Computed values

HSE06 run on HfO₂ (hafnia) (Pca2₁), hydrogen-carbon pair (Hᵢ–C_O), charge 0, spin 1/2, on the O site with 3 Hf at a mean 2.10 Å, about C1 symmetry, nucleus: Hf with 6 O at 2.04 to 2.22 Å, 1 C at 2.29 Å and 1 H at 2.47 Å, 2.29 Å from the atom with the most spin (remark: this charge is never the stable one; the electron may be partly the host's own; the isotropic part lacks core polarization) finished: ¹⁷⁷Hf isotropic hyperfine parameter a_iso = 115 MHz, ¹⁷⁷Hf anisotropic hyperfine parameter b (A∥ = a + 2b) = 14.7 MHz